Calculated properties

Formula; Space group; System; Method; Remark; Result
Cu2ZrTeSe2; C2/m; mobile electrons; HSE06 + spin-orbit coupling; -; "thermopower at 900 K for a doping level of 1e+18 cm⁻³ 60 μV/K; thermopower at 900 K for a doping level of 1e+19 cm⁻³ -336 μV/K; thermopower at 900 K for a doping level of 1e+20 cm⁻³ -230 μV/K; thermopower at 900 K for a doping level of 1e+21 cm⁻³ -64 μV/K"
Ruddlesden–Popper Ba3Sn2O7; -; mobile electrons; r2SCAN + spin-orbit coupling; -; "thermopower at 600 K for a doping level of 1e+18 cm⁻³ -468 μV/K; thermopower at 600 K for a doping level of 1e+19 cm⁻³ -274 μV/K; thermopower at 600 K for a doping level of 1e+20 cm⁻³ -111 μV/K"
CaMg2(SO4)3; P63/m; -; r2SCAN meta-GGA; has imaginary modes; "wavenumber of the most imaginary phonon mode -69 1/cm; maximum phonon frequency 1295 1/cm; ωLO,max at Γ 1295 1/cm"
La5B4N9; Pbcm; 600 K; r2SCAN meta-GGA; -; "phonon frequency at which cumulative κ_lat reaches 50% of the total 51 1/cm; phonon frequency at which cumulative κ_lat reaches 90% of the total 187 1/cm"
BaAsSe3; P21/c; -; r2SCAN+rVV10; -; "Ba root mean square displacement (1D RMSD) at 298 K 0.138 angstrom; As root mean square displacement (1D RMSD) at 298 K 0.120 angstrom; Se root mean square displacement (1D RMSD) at 298 K 0.139 angstrom"
C4H4Li2O6; C2221; -; r2SCAN+rVV10 and r2SCAN; -; "elastic constant C44 8.1 GPa; elastic constant C55 20.5 GPa; elastic constant C66 14.9 GPa"
Ca2ScNbO6; P21/c; -; r2SCAN meta-GGA; -; V/N 12 Å3/atom
stannite copper cadmium tin sulfide; I-42m; -; r2SCAN + spin-orbit coupling; The undoped crystal's own electrons and holes change the coefficient by 10 μV/K or more up to 10¹⁸ per cm³ at 300 K, up to 10¹⁹ at 600 K and up to 10²⁰ at 900 K, and the second set's often at heavier doping and lower temperature too. Those values, of which some even have their sign reversed, hang on the gap, and on giving electrons and holes the same relaxation time. r2SCAN usually makes a gap too narrow. HSE06 gives these bands a gap of 1.07 eV; "S_undoped(300 K) with DOS scattering -410 μV/K; S_undoped(600 K) with DOS scattering -186 μV/K; S_undoped(900 K) with DOS scattering -121 μV/K"